| compound | symmetry | system | theory | remark | surface energy [J/m2] |
|---|---|---|---|---|---|
| Hf2Ni2Sn | P42/mnm | (100) surface, 14.0 Å film | HSE06 | doubtful: it includes the strain energy of another functional's geometry | 2.05 |
| La2RhSn4 | Amm2 | (110) surface, 4.8 Å film | r²SCAN+rVV10 | - | 1.08 |
| Ca4Mg | I4/m | (110) surface, 20.3 Å film | rev-vdW-DF2 | doubtful: it includes the strain energy of another functional's geometry | 0.58 |
| La2Ca3 | #166 | (11-20) face, 7.5 Å film | BEEF-vdW | doubtful: it includes the strain energy of another functional's geometry | 0.70 |